## Ca4PBiO in I4mm, no. 107
mBEEF results
formation energy per atom: -1.72 eV per atom

## Sr2MnHgO2Se2 in Cm, no. 8
HSE06 results
formation energy per atom: -1.76 eV per atom

## Mg2Bi2AsP in C2, no. 5
TPSS results
formation energy per atom: -0.22 eV per atom

## Li6NCl3 in P-3m1
TPSS results
formation energy per atom: -1.29 eV per atom

## Fr6S2IBr in P-6m2, no. 187
r²SCAN+D4 results
remark: doubtful: it includes the strain energy of another functional's geometry
formation energy per atom: -1.40 eV per atom

## Sn3Si2Ge2C3 in Cm, no. 8
r²SCAN+D3(BJ)-ATM results
formation energy per atom: 0.46 eV per atom

## TiReSSe3 in P3m1, no. 156
rVV10 results
formation energy per atom: -0.58 eV per atom

## GdSiO in C2/m, no. 12
r2SCAN results
formation energy per atom: -2.29 eV per atom

## In3Al2P4Sb in Imm2, no. 44
PET-OMat-S (machine-learned potential) results
formation energy per atom: -0.29 eV per atom

## WPtRu in P4/nmm, no. 129
r2SCAN results
formation energy per atom: -0.07 eV per atom

## In2AlAs3 in C222_1, no. 20
PET-OMat-S (machine-learned potential) results
formation energy per atom: -0.31 eV per atom

## La6Ge2SeS3 in C2, no. 5
r2SCAN results
formation energy per atom: -1.99 eV per atom

## CoPt2Ni in P4/mmm, no. 123
HSE06 results
remark: doubtful
formation energy per atom: -0.40 eV per atom

## TaWTiC3 in R3, no. 146
vdW-DF2 results
formation energy per atom: -0.15 eV per atom

## Rb2CuAuO4 in Amm2, no. 38
PBEsol results
formation energy per atom: -0.92 eV per atom

## Cs2CaI3Cl in Immm
PET-MAD-S 1.6 (machine-learned potential) results
formation energy per atom: -2.13 eV per atom

## Au4Al in I4/m
r2SCAN results
formation energy per atom: -0.19 eV per atom

## BaIrGe3 in I4mm, no. 107
MS-B86bl results
formation energy per atom: -0.55 eV per atom

## Rb4PbP2 in R-3m, no. 166
HSE06 results
formation energy per atom: -0.05 eV per atom

## Te4SbAs3I4 in Cm, no. 8
HSE06+D3(BJ) results
formation energy per atom: -0.29 eV per atom

## AlBP2 in Pmc21
r2SCAN results
formation energy per atom: -0.39 eV per atom

## CaTiPt2Al in I-4m2, no. 119
PET-MAD-S 1.6 (machine-learned potential) results
formation energy per atom: -1.04 eV per atom

## ordered Mg0.5Zn0.5Sr in Fm-3m, no. 225
r2SCAN results
formation energy per atom: -0.06 eV per atom

## CdPb4S2Se3 in Imm2, no. 44
PBEsol results
formation energy per atom: -0.33 eV per atom